DFT results

| formula | space group | functional | result |
|---|---|---|---|
| KBe2AlF8 | R-3m | r2SCAN + SOC | valence-band spin splitting 0.00 meV; coefficient α of the SOC-induced valence-band spin splitting 0.00 eV Å; CB spin splitting 0.00 meV; SOC-induced spin-splitting parameter α (conduction band) 0.00 eV Å |
| monoclinic NiAsTe4 | P2/m | r2SCAN+rVV10 | reflectance at 450 nm 59 %; reflectance at 550 nm 52 %; reflectance at 633 nm 52 %; reflectance at 650 nm 54 % |